At the r2SCAN level, interstitial hydrogen in amorphous InGaZnO4 (charge +1, as a hydroxyl whose O is bonded to Zn at 1.99 Å, Ga at 2.01 Å, Zn at 2.25 Å, with the next O 1.7 Å from H) (remark: a learned potential made the glass; this method's wavenumbers just missed their lab check) shows a harmonic vibrational frequency of the O-H stretch of 3210 cm^-1, an interatomic distance of the O–H bond of 0.989 angstrom and a Bader charge of H of 0.62 e.